DFT results

TPSS predicts that CdGeI4 (P2/m, monoclinic) (remark: doubtful: it includes the strain energy of another functional's geometry) has an enthalpy of mixing ΔH_mix from the R-3m end members GeI2 and CdI2 of 4.758 meV atom⁻¹.